Computed values

With RPBE on r2SCAN+rVV10 geometries, we obtain for a shorted capacitor of monoclinic (P21/c) ZrO2 (001) between Ti-ended TiN(111) electrodes (8 cation planes thick, clamped to the polar phase's lattice, twofold axis a along the polar phase's long axis, rock-salt TiN strained to fit the film, abrupt single-domain model) (remark: the same calculation in HSE06 missed its lab check) a Φ_Bn averaged over both interfaces of 0.38 eV and an average p-type Schottky barrier height of the two interfaces of 3.44 eV.
Calculations on gaseous ZnF(OH) (name: fluoro(hydroxo)zinc) with CCSD(T)//ωB97X-D3(BJ) (remark: not checked against measurements) yield a vertical IP of 11.73 eV, an AIE of 11.44 eV, a vertical electron affinity of 0.15 eV, an EA_adiab of 0.46 eV and an E(neutral) − E(anion) at the anion's equilibrium geometry of 1.89 eV.
With HSE06, we obtain for a Cr_Ga center in monoclinic gallium(III) oxide (most stable geometry for each charge state) (remark: the supercell may bias an open shell's anisotropy; not checked against measurements) a gradient of formation energy against tensile biaxial strain, (001) plane, charge +1, p-type limit (E_F at VBM) of 47 meV/% and a linear coefficient of E_f(ε) for uniaxial stress in the [100] direction, ε > 0 in tension, charge state +1, ε_F at the VBM of 21 meV/%.
With binary-encounter-Bethe (BEB) theory on Hartree-Fock orbitals with an ωB97M-V threshold, we obtain for gaseous WSF4 (name: tetrafluorosulfidotungsten) (remark: not checked against measurements; Hartree-Fock's electronic state may differ from DFT's) an electron-impact total ionization cross section (TICS) at 12 eV of 0.0616 Å², an electron-impact total ionization cross section (TICS) at 15 eV of 0.671 Å², an electron-impact total ionization cross section (TICS) at 20 eV of 1.95 Å², an electron-impact total ionization cross section (TICS) at 30 eV of 5.08 Å², an electron-impact total ionization cross section (TICS) at 50 eV of 8.28 Å² and an electron-impact total ionization cross section (TICS) at 70 eV of 9.50 Å².